Relaxed structures from a DFT study of these cases, among others:
- the reaction OH(surface) + HF(g) → F(surface) + H2O(g) on hydroxylated monoclinic ZrO2(001), with 7.5 bridging OH per nm², after replacing 0.9 OH per nm² by F
- the reaction OH(surface) + 1/2 F2(g) → F(surface) + 1/2 O2(g) + 1/2 H2(g) on hydroxylated monoclinic ZrO2(001), with 7.5 bridging OH per nm², after replacing 0.9 OH per nm² by F
- the reaction OH(surface) + HF(g) → F(surface) + H2O(g) on hydroxylated monoclinic ZrO2(001), with 7.5 bridging OH per nm², after replacing 1.9 OH per nm² by F
- the reaction OH(surface) + 1/2 F2(g) → F(surface) + 1/2 O2(g) + 1/2 H2(g) on hydroxylated monoclinic ZrO2(001), with 7.5 bridging OH per nm², after replacing 1.9 OH per nm² by F
- the reaction OH(surface) + HF(g) → F(surface) + H2O(g) on hydroxylated monoclinic ZrO2(001), with 7.5 bridging OH per nm², after replacing 3.7 OH per nm² by F
- the reaction OH(surface) + 1/2 F2(g) → F(surface) + 1/2 O2(g) + 1/2 H2(g) on hydroxylated monoclinic ZrO2(001), with 7.5 bridging OH per nm², after replacing 3.7 OH per nm² by F
- the reaction OH(surface) + HF(g) → F(surface) + H2O(g) on hydroxylated monoclinic ZrO2(001), with 7.5 bridging OH per nm², after replacing 5.6 OH per nm² by F
- the reaction OH(surface) + 1/2 F2(g) → F(surface) + 1/2 O2(g) + 1/2 H2(g) on hydroxylated monoclinic ZrO2(001), with 7.5 bridging OH per nm², after replacing 5.6 OH per nm² by F

They can include metastable forms and reference structures, such as a clean host or a free molecule. Learned potentials proposed many of the starting structures, and made any amorphous part.

The surface at one coverage (FH15O71Zr32), relaxed in r2SCAN+rVV10 with the first 36 atoms held:
119
Lattice="10.2553 0 0 0 10.4642 0 0 0 31" pbc="T T F"
H 3.344 1.965 2.001
H 8.471 1.965 2.001
H 3.344 7.197 2
H 8.47 7.197 2.002
O 3.894 1.322 2.456
O 9.021 1.323 2.457
O 3.893 6.554 2.456
O 9.021 6.554 2.457
H 0.603 0.282 2.557
H 5.73 0.278 2.562
H 0.602 5.511 2.561
H 5.73 5.51 2.561
O 4.349 3.903 2.783
O 9.478 3.904 2.783
O 4.349 9.136 2.783
O 9.477 9.136 2.783
O 1.222 0.825 3.076
O 6.349 0.824 3.077
O 1.222 6.057 3.077
O 6.349 6.056 3.077
Zr 3.026 5.014 3.702
Zr 8.153 5.014 3.702
Zr 3.026 10.246 3.702
Zr 8.154 10.246 3.702
Zr 5.121 2.435 3.93
Zr 10.249 2.435 3.93
Zr 5.122 7.667 3.93
Zr 10.249 7.667 3.93
O 1.74 3.493 4.247
O 6.868 3.492 4.246
O 1.74 8.725 4.247
O 6.868 8.724 4.247
O 3.649 1.244 5.036
O 8.777 1.244 5.037
O 3.649 6.476 5.036
O 8.777 6.476 5.036
O 4.067 3.924 5.338
O 9.196 3.924 5.338
O 4.068 9.156 5.337
O 9.195 9.156 5.338
O 0.86 1.639 5.845
O 5.988 1.639 5.846
O 0.861 6.87 5.846
O 5.988 6.871 5.844
Zr 2.495 2.799 6.242
Zr 7.624 2.799 6.242
Zr 2.497 8.031 6.241
Zr 7.623 8.032 6.241
Zr 4.758 0.223 6.675
Zr 9.885 0.223 6.675
Zr 4.759 5.455 6.674
Zr 9.886 5.455 6.676
O 1.312 4.282 6.997
O 6.442 4.283 6.993
O 1.312 9.515 6.994
O 6.441 9.517 6.994
O 3.19 1.339 7.627
O 8.318 1.338 7.629
O 3.189 6.569 7.628
O 8.318 6.571 7.627
O 3.659 3.883 7.923
O 8.789 3.879 7.924
O 3.659 9.112 7.92
O 8.786 9.114 7.923
O 0.405 0.93 8.565
O 5.53 0.931 8.567
O 0.401 6.16 8.568
O 5.533 6.162 8.56
Zr 2.092 4.996 8.88
Zr 7.223 4.996 8.876
Zr 2.095 10.225 8.875
Zr 7.221 10.228 8.88
Zr 4.353 2.433 9.308
Zr 9.479 2.424 9.314
Zr 4.351 7.654 9.31
Zr 9.474 7.659 9.31
O 0.881 3.553 9.693
O 6.007 3.562 9.687
O 0.877 8.792 9.688
O 6.003 8.792 9.687
O 2.778 1.298 10.222
O 7.903 1.296 10.226
O 2.769 6.534 10.221
O 7.899 6.528 10.222
O 3.214 3.988 10.511
O 8.343 3.98 10.507
O 3.218 9.21 10.505
O 8.339 9.212 10.508
O 5.078 1.773 11.322
O 10.219 1.753 11.333
O 5.082 6.987 11.316
O 10.209 7.003 11.319
Zr 1.726 2.779 11.618
Zr 6.85 2.789 11.617
Zr 1.713 8.012 11.614
Zr 6.842 8.015 11.617
Zr 3.82 0.226 11.839
Zr 8.933 0.218 11.866
Zr 3.795 5.466 11.87
Zr 8.934 5.456 11.858
O 0.509 4.427 12.414
O 5.628 4.424 12.428
O 0.51 9.655 12.45
O 5.638 9.674 12.401
O 2.486 1.3 12.789
O 7.609 1.335 12.79
O 2.429 6.549 12.772
O 7.611 6.564 12.787
H 1.122 5.005 12.906
H 6.239 4.978 12.948
H 6.242 10.214 12.944
H 1.138 10.269 12.877
F 2.965 9.128 13
O 2.949 3.894 13.086
O 8.077 3.911 13.086
O 8.071 9.139 13.088
H 3.493 3.263 13.563
H 8.605 3.267 13.566
H 8.59 8.499 13.582

The surface at one coverage (F2H14O70Zr32), relaxed in r2SCAN+rVV10 with the first 36 atoms held:
118
Lattice="10.2553 0 0 0 10.4642 0 0 0 31" pbc="T T F"
H 3.344 1.965 2.001
H 8.471 1.965 2.001
H 3.344 7.197 2
H 8.47 7.197 2.002
O 3.894 1.322 2.456
O 9.021 1.323 2.457
O 3.893 6.554 2.456
O 9.021 6.554 2.457
H 0.603 0.282 2.557
H 5.73 0.278 2.562
H 0.602 5.511 2.561
H 5.73 5.51 2.561
O 4.349 3.903 2.783
O 9.478 3.904 2.783
O 4.349 9.136 2.783
O 9.477 9.136 2.783
O 1.222 0.825 3.076
O 6.349 0.824 3.077
O 1.222 6.057 3.077
O 6.349 6.056 3.077
Zr 3.026 5.014 3.702
Zr 8.153 5.014 3.702
Zr 3.026 10.246 3.702
Zr 8.154 10.246 3.702
Zr 5.121 2.435 3.93
Zr 10.249 2.435 3.93
Zr 5.122 7.667 3.93
Zr 10.249 7.667 3.93
O 1.74 3.493 4.247
O 6.868 3.492 4.246
O 1.74 8.725 4.247
O 6.868 8.724 4.247
O 3.649 1.244 5.036
O 8.777 1.244 5.037
O 3.649 6.476 5.036
O 8.777 6.476 5.036
O 4.067 3.924 5.338
O 9.196 3.924 5.337
O 4.068 9.156 5.337
O 9.195 9.156 5.338
O 0.86 1.639 5.843
O 5.988 1.639 5.847
O 0.86 6.871 5.846
O 5.988 6.872 5.844
Zr 2.494 2.8 6.241
Zr 7.625 2.798 6.242
Zr 2.497 8.03 6.242
Zr 7.622 8.032 6.241
Zr 4.758 0.222 6.675
Zr 9.886 0.223 6.674
Zr 4.758 5.455 6.674
Zr 9.886 5.455 6.676
O 1.312 4.284 6.997
O 6.441 4.283 6.992
O 1.313 9.515 6.992
O 6.44 9.516 6.996
O 3.19 1.341 7.627
O 8.317 1.337 7.63
O 3.189 6.569 7.629
O 8.317 6.573 7.627
O 3.658 3.884 7.923
O 8.787 3.878 7.922
O 3.66 9.11 7.921
O 8.786 9.116 7.923
O 0.407 0.929 8.56
O 5.527 0.928 8.57
O 0.399 6.161 8.57
O 5.535 6.161 8.56
Zr 2.091 4.996 8.883
Zr 7.223 4.993 8.874
Zr 2.096 10.225 8.874
Zr 7.218 10.228 8.883
Zr 4.348 2.433 9.306
Zr 9.478 2.419 9.313
Zr 4.351 7.651 9.312
Zr 9.475 7.666 9.306
O 0.88 3.55 9.689
O 6.008 3.559 9.684
O 0.88 8.791 9.685
O 6.008 8.782 9.689
O 2.776 1.296 10.221
O 7.897 1.3 10.224
O 2.769 6.533 10.224
O 7.903 6.528 10.221
O 3.211 3.987 10.513
O 8.347 3.976 10.507
O 3.219 9.208 10.507
O 8.339 9.219 10.513
O 10.216 1.743 11.32
O 5.074 1.779 11.315
O 5.088 6.976 11.32
O 10.202 7.011 11.315
Zr 1.716 2.778 11.619
Zr 6.839 2.786 11.616
Zr 1.711 8.018 11.616
Zr 6.844 8.01 11.619
Zr 3.816 0.229 11.838
Zr 8.944 5.461 11.838
Zr 8.918 0.23 11.877
Zr 3.79 5.462 11.877
O 0.508 4.439 12.391
O 5.635 9.672 12.391
O 5.627 4.42 12.452
O 0.5 9.652 12.452
O 2.485 1.304 12.788
O 7.557 1.325 12.773
O 7.613 6.536 12.788
O 2.43 6.557 12.773
H 1.111 4.996 12.918
H 6.251 5.03 12.891
H 6.238 10.228 12.918
H 1.123 10.262 12.891
F 8.087 3.903 13.001
F 2.959 9.135 13.001
O 2.937 3.896 13.086
O 8.065 9.128 13.086
H 3.462 3.274 13.596
H 8.589 8.506 13.596

The surface at one coverage (F4H12O68Zr32), relaxed in r2SCAN+rVV10 with the first 36 atoms held:
116
Lattice="10.2553 0 0 0 10.4642 0 0 0 31" pbc="T T F"
H 3.344 1.965 2.001
H 8.471 1.965 2.001
H 3.344 7.197 2
H 8.47 7.197 2.002
O 3.894 1.322 2.456
O 9.021 1.323 2.457
O 3.893 6.554 2.456
O 9.021 6.554 2.457
H 0.603 0.282 2.557
H 5.73 0.278 2.562
H 0.602 5.511 2.561
H 5.73 5.51 2.561
O 4.349 3.903 2.783
O 9.478 3.904 2.783
O 4.349 9.136 2.783
O 9.477 9.136 2.783
O 1.222 0.825 3.076
O 6.349 0.824 3.077
O 1.222 6.057 3.077
O 6.349 6.056 3.077
Zr 3.026 5.014 3.702
Zr 8.153 5.014 3.702
Zr 3.026 10.246 3.702
Zr 8.154 10.246 3.702
Zr 5.121 2.435 3.93
Zr 10.249 2.435 3.93
Zr 5.122 7.667 3.93
Zr 10.249 7.667 3.93
O 1.74 3.493 4.247
O 6.868 3.492 4.246
O 1.74 8.725 4.247
O 6.868 8.724 4.247
O 3.649 1.244 5.036
O 8.777 1.244 5.037
O 3.649 6.476 5.036
O 8.777 6.476 5.036
O 4.068 3.924 5.338
O 9.196 3.924 5.338
O 4.068 9.156 5.338
O 9.196 9.156 5.338
O 0.861 1.639 5.845
O 5.988 1.64 5.845
O 0.86 6.871 5.845
O 5.988 6.872 5.845
Zr 2.496 2.799 6.241
Zr 7.623 2.799 6.241
Zr 2.495 8.031 6.241
Zr 7.623 8.031 6.241
Zr 4.759 0.223 6.675
Zr 9.886 0.223 6.675
Zr 4.759 5.455 6.675
Zr 9.886 5.455 6.675
O 1.313 4.283 6.995
O 6.441 4.283 6.994
O 1.313 9.515 6.995
O 6.441 9.515 6.995
O 3.19 1.34 7.628
O 8.318 1.34 7.628
O 3.19 6.572 7.628
O 8.318 6.572 7.628
O 3.659 3.883 7.923
O 8.787 3.882 7.923
O 3.659 9.115 7.923
O 8.787 9.115 7.923
O 0.403 0.927 8.565
O 5.531 0.927 8.565
O 0.403 6.159 8.565
O 5.531 6.159 8.565
Zr 2.093 4.993 8.88
Zr 7.221 4.993 8.88
Zr 2.093 10.226 8.88
Zr 7.221 10.226 8.88
Zr 4.348 2.426 9.307
Zr 9.475 2.426 9.307
Zr 4.348 7.658 9.307
Zr 9.475 7.658 9.307
O 0.884 3.549 9.685
O 6.012 3.549 9.685
O 0.884 8.781 9.685
O 6.012 8.781 9.685
O 2.772 1.298 10.221
O 7.9 1.298 10.221
O 2.772 6.53 10.221
O 7.9 6.53 10.221
O 3.217 3.98 10.515
O 8.345 3.98 10.515
O 3.217 9.212 10.515
O 8.345 9.213 10.515
O 5.077 1.761 11.309
O 10.204 1.761 11.31
O 5.077 6.993 11.309
O 10.204 6.993 11.309
Zr 1.703 2.781 11.621
Zr 6.83 2.781 11.621
Zr 1.703 8.014 11.621
Zr 6.83 8.013 11.621
Zr 3.798 0.236 11.857
Zr 8.925 0.236 11.857
Zr 3.798 5.468 11.857
Zr 8.925 5.468 11.857
O 0.497 4.432 12.417
O 5.624 4.432 12.417
O 0.497 9.664 12.417
O 5.624 9.664 12.417
O 2.434 1.303 12.77
O 7.561 1.303 12.77
O 2.434 6.535 12.77
O 7.561 6.535 12.77
H 1.11 5.038 12.876
H 6.238 5.038 12.875
H 1.111 10.27 12.876
H 6.238 10.271 12.875
F 2.944 3.895 13.004
F 8.071 3.895 13.004
F 2.944 9.127 13.004
F 8.071 9.127 13.004

The surface at one coverage (F6H10O66Zr32), relaxed in r2SCAN+rVV10 with the first 36 atoms held:
114
Lattice="10.2553 0 0 0 10.4642 0 0 0 31" pbc="T T F"
H 3.344 1.965 2.001
H 8.471 1.965 2.001
H 3.344 7.197 2
H 8.47 7.197 2.002
O 3.894 1.322 2.456
O 9.021 1.323 2.457
O 3.893 6.554 2.456
O 9.021 6.554 2.457
H 0.603 0.282 2.557
H 5.73 0.278 2.562
H 0.602 5.511 2.561
H 5.73 5.51 2.561
O 4.349 3.903 2.783
O 9.478 3.904 2.783
O 4.349 9.136 2.783
O 9.477 9.136 2.783
O 1.222 0.825 3.076
O 6.349 0.824 3.077
O 1.222 6.057 3.077
O 6.349 6.056 3.077
Zr 3.026 5.014 3.702
Zr 8.153 5.014 3.702
Zr 3.026 10.246 3.702
Zr 8.154 10.246 3.702
Zr 5.121 2.435 3.93
Zr 10.249 2.435 3.93
Zr 5.122 7.667 3.93
Zr 10.249 7.667 3.93
O 1.74 3.493 4.247
O 6.868 3.492 4.246
O 1.74 8.725 4.247
O 6.868 8.724 4.247
O 3.649 1.244 5.036
O 8.777 1.244 5.037
O 3.649 6.476 5.036
O 8.777 6.476 5.036
O 4.067 3.923 5.339
O 9.195 3.923 5.338
O 4.067 9.155 5.339
O 9.195 9.155 5.338
O 0.865 1.634 5.837
O 5.991 1.635 5.84
O 0.865 6.866 5.837
O 5.991 6.867 5.84
Zr 2.495 2.799 6.242
Zr 7.622 2.799 6.241
Zr 2.495 8.031 6.242
Zr 7.622 8.031 6.241
Zr 4.759 0.224 6.675
Zr 9.887 0.225 6.673
Zr 4.759 5.456 6.675
Zr 9.887 5.457 6.673
O 1.309 4.277 6.999
O 6.438 4.278 6.998
O 1.309 9.509 6.999
O 6.438 9.51 6.998
O 3.192 1.341 7.631
O 8.319 1.34 7.629
O 3.192 6.573 7.631
O 8.319 6.572 7.629
O 3.656 3.886 7.927
O 8.786 3.884 7.926
O 3.656 9.118 7.927
O 8.786 9.116 7.926
O 0.415 0.947 8.546
O 0.415 6.179 8.546
O 5.54 0.939 8.554
O 5.54 6.171 8.554
Zr 2.091 4.993 8.88
Zr 7.22 4.994 8.879
Zr 2.091 10.225 8.88
Zr 7.22 10.226 8.879
Zr 4.349 2.424 9.311
Zr 9.48 2.426 9.308
Zr 4.349 7.657 9.31
Zr 9.48 7.658 9.308
O 0.866 3.577 9.697
O 5.999 3.567 9.692
O 0.866 8.809 9.697
O 5.999 8.799 9.692
O 2.76 1.3 10.229
O 7.906 1.298 10.225
O 2.76 6.532 10.229
O 7.906 6.53 10.225
O 3.215 3.974 10.523
O 8.332 3.98 10.52
O 3.215 9.206 10.523
O 8.332 9.212 10.52
O 5.095 1.743 11.283
O 10.243 1.697 11.286
O 10.243 6.929 11.286
O 5.095 6.975 11.283
Zr 1.721 2.779 11.621
Zr 6.818 2.797 11.622
Zr 1.721 8.011 11.621
Zr 6.818 8.029 11.622
Zr 3.782 0.25 11.874
Zr 8.912 0.256 11.854
Zr 3.782 5.482 11.874
Zr 8.912 5.488 11.854
F 0.366 4.296 12.328
F 0.366 9.528 12.328
O 5.587 4.412 12.449
O 5.588 9.644 12.449
O 7.569 1.332 12.77
O 2.537 1.421 12.788
O 7.569 6.564 12.77
O 2.537 6.653 12.788
F 8.047 3.93 13.016
F 2.808 3.999 13.006
H 6.194 4.982 12.956
F 2.809 9.231 13.006
F 8.047 9.163 13.016
H 6.194 10.216 12.954

The surface at one coverage (F8H8O64Zr32), relaxed in r2SCAN+rVV10 with the first 36 atoms held:
112
Lattice="10.2553 0 0 0 10.4642 0 0 0 31" pbc="T T F"
H 3.344 1.965 2.001
H 8.471 1.965 2.001
H 3.344 7.197 2
H 8.47 7.197 2.002
O 3.894 1.322 2.456
O 9.021 1.323 2.457
O 3.893 6.554 2.456
O 9.021 6.554 2.457
H 0.603 0.282 2.557
H 5.73 0.278 2.562
H 0.602 5.511 2.561
H 5.73 5.51 2.561
O 4.349 3.903 2.783
O 9.478 3.904 2.783
O 4.349 9.136 2.783
O 9.477 9.136 2.783
O 1.222 0.825 3.076
O 6.349 0.824 3.077
O 1.222 6.057 3.077
O 6.349 6.056 3.077
Zr 3.026 5.014 3.702
Zr 8.153 5.014 3.702
Zr 3.026 10.246 3.702
Zr 8.154 10.246 3.702
Zr 5.121 2.435 3.93
Zr 10.249 2.435 3.93
Zr 5.122 7.667 3.93
Zr 10.249 7.667 3.93
O 1.74 3.493 4.247
O 6.868 3.492 4.246
O 1.74 8.725 4.247
O 6.868 8.724 4.247
O 3.649 1.244 5.036
O 8.777 1.244 5.037
O 3.649 6.476 5.036
O 8.777 6.476 5.036
O 4.068 3.92 5.336
O 9.194 3.926 5.34
O 4.066 9.158 5.34
O 9.196 9.152 5.336
O 0.864 1.637 5.835
O 5.989 1.638 5.843
O 0.861 6.87 5.843
O 5.992 6.869 5.835
Zr 2.495 2.801 6.242
Zr 7.621 2.802 6.24
Zr 2.494 8.034 6.239
Zr 7.622 8.032 6.242
Zr 4.753 0.229 6.677
Zr 9.897 0.216 6.668
Zr 4.77 5.448 6.668
Zr 9.881 5.461 6.677
O 1.311 4.29 6.987
O 6.445 4.28 6.992
O 1.317 9.512 6.992
O 6.439 9.522 6.987
O 3.186 1.343 7.634
O 8.318 1.335 7.635
O 3.19 6.567 7.635
O 8.314 6.575 7.634
O 3.659 3.883 7.923
O 8.784 3.879 7.93
O 3.656 9.111 7.929
O 8.787 9.115 7.923
O 0.418 0.935 8.531
O 5.546 6.167 8.531
O 5.532 0.943 8.563
O 0.404 6.175 8.563
Zr 2.095 5.005 8.86
Zr 7.228 5.003 8.894
Zr 2.1 10.235 8.894
Zr 7.223 10.237 8.86
Zr 4.334 2.425 9.332
Zr 9.465 2.394 9.293
Zr 4.337 7.626 9.293
Zr 9.462 7.657 9.332
O 0.878 3.537 9.644
O 6.005 8.769 9.643
O 5.995 3.589 9.706
O 0.867 8.821 9.706
O 7.874 1.306 10.237
O 2.747 6.538 10.237
O 2.808 1.252 10.252
O 7.936 6.484 10.252
O 8.371 3.939 10.528
O 3.176 4.003 10.504
O 3.243 9.171 10.528
O 8.304 9.235 10.504
O 0.029 1.642 11.238
O 5.157 6.875 11.238
O 5.1 1.758 11.303
O 10.228 6.99 11.303
Zr 6.822 2.827 11.631
Zr 1.598 2.946 11.582
Zr 1.694 8.059 11.631
Zr 6.726 8.179 11.582
Zr 3.912 0.167 11.846
Zr 9.039 5.399 11.846
Zr 8.889 0.285 11.868
Zr 3.761 5.517 11.868
O 0.381 4.333 12.246
O 5.509 9.566 12.246
F 5.456 4.318 12.353
F 0.329 9.55 12.353
F 2.551 1.479 12.82
O 7.702 1.503 12.797
O 2.574 6.735 12.797
F 7.678 6.711 12.82
F 2.889 3.975 12.998
F 7.853 4.15 13.014
F 8.016 9.207 12.998
F 2.726 9.382 13.014
